When Cl6NbRb (space group No. 166) is calculated with r2SCAN+rVV10, the calculated Eg^dir is 2.339 eV.
We ran HISS on a neutral S vacancy (site 1 of 8) in Hf2NbS8Zr (space group No. 6) (supercell of 24 atoms) and found that its D(E) averaged from about 0.4 eV below to about 0.4 eV above EF is 0.258 states/eV per atom.
We ran HISS on a neutral S antisite on the Cl site (next to 2 Gd) in Cl4Gd2S (space group No. 15) (supercell of 28 atoms) and found that its calculated largest spacing between adjacent energy levels near the Fermi level is 2.451 eV, its calculated ε(lowest unoccupied) − ε(highest occupied) is 2.265 eV, its net spin magnetic moment per cell is 57 μ_B and its max. atomic spin moment ms is 7.008 μ_B.
We ran PBEsol on Ag substituting for Cu in CaNi3CuB (space group P6/mmm) (1 in 6) and found that its substitution energy is 0.20 eV.